Calculated properties

Within r2SCAN+rVV10, W grown pseudomorphically on monolayer MoS2 (film thickness 1 ML) is found to have a workfunction of 4.79 eV, a d_min(first layer–S_sub) of 2.33 Å, a first-layer Bader charge per atom of 0.62 e, a magnitude of the Hirshfeld spin population N↑ − N↓ per atom in the top layer of 0.00 Bohr magnetons and a surface-layer d-band centre with respect to the Fermi level of -0.35 eV. H diffusion in the fcc Ag matrix, away from grain boundaries was studied in RPBE (remark: the same calculation in r2SCAN missed its lab check), where its migration barrier of the interstitial H equals 0.14 eV. Within r²SCAN, a-SiO2/a-InGaZnO4 interface with a nearby oxygen vacancy (2.2 Å into the a-InGaZnO4 from interface 1) (remark: one site in one model; a metastable level in HSE06; the glass itself may hold the carrier; the same calculation in HSE06 missed its lab check) is found to have an ε(+1/0) − E_VBM, a-InGaZnO4 of 0.99 eV. The reaction N-H* + Hf(MeCp)2Me2 → N-Hf(MeCp)2Me* + CH4 (with that N pulled off the surface in the product's settled form, so that the unit has no bond to the surface; Hf(MeCp)2Me2 = dimethylbis(methylcyclopentadienyl)hafnium) on AlN(0001) with 0.75 ML NH2 + 0.25 ML NH3 on the surface Al atoms (at a gas pressure of 10 Pa, in a 1.00 nm² simulation cell) was studied in transition-state theory on HSE06-D3(BJ)//r2SCAN+rVV10 (remark: r2SCAN+rVV10 missed its lab check on sticking probabilities; a product has no bond to the surface, and might desorb; the polar slab has an unscreened field; the saddle covers only part of the step), where its lg(k_rev/s⁻¹), T = 250 °C equals -4.8.